Simulation summary

1. freestanding monolayer h-BN with adsorbed O2, coverage 0.74 per nm², intact: r²SCAN+rVV10 shortest nonbonded distance from adsorbate O to surface B 3.11 Å, largest change in O-O bond length on adsorption 0.001 Å